Computed values

Ca2 La1 Ru1 (space group Pnma, #62) by r²SCAN => volume per atom 31.3 Å3/atom